| Formula | Space group | Case | Functional | Formation enthalpy [eV] |
|---|---|---|---|---|
| antiperovskite Mn$_3$PdN | Pm$\bar{3}$m | neutral Pd vacancy (V$_{Pd}$), Pd-rich | DFT-r2SCAN | 2.18 |